C8H10N4Se2 (C2/c, No. 15) by r2SCAN+rVV10 shifted to the HSE06 gap => refractive index at 589 nm (at 40° from a) 1.87, refractive index at 589 nm (along b) 2.01, refractive index at 589 nm (at 48° from c) 2.08
O8S2TcTl (R-3, No. 148) by DFT-r2SCAN => hole mass (in the ab plane) 7.0 m_e, hole mass (along c) 32 m_e
As2Hf6Pt (P-62m, No. 189) by DFT-r2SCAN => resistivity times mean free path along worst axis 50.9 ×10⁻¹⁶ Ω m²
SrCaIn4O8 (R3m) by DFT-r2SCAN => mean Bader basin volume (Sr) 18.3 Å³, mean Bader basin volume (Ca) 11.3 Å³, mean Bader basin volume (In) 13.3 Å³, mean Bader basin volume (O) 15.3 Å³
AlCrS3 (Cmc2_1, No. 36) by r2SCAN+rVV10 => gap slope with pressure -47.4 meV/GPa, calculated gap slope with log volume 1.79 eV, calculated least direct gap slope with log volume -0.14 eV, log moment slope with log volume 0.16, hydrostatic bulk modulus 37.7 GPa
Au2Ba3In4 (C2/m, No. 12) by DFT-r2SCAN => formation energy -0.67 eV/atom
Ga2CrSbO8 (Cmmm) by r2SCAN+U => field gradient Vzz (Ga) -1.92 ×10²¹ V/m², field gradient's asymmetry (Ga) 0.19, quadrupole coupling size (Ga) 7.95 MHz, highest NQR line (Ga) 4.00 MHz, field gradient Vzz (Cr) 3.46 ×10²¹ V/m², field gradient's asymmetry (Cr) 0.08
BaPt2Si2 (Fddd, No. 70) by DFT-r2SCAN => reflectance (450 nm) 44 %, reflectance (550 nm) 55 %, reflectance (633 nm) 57 %, reflectance (650 nm) 58 %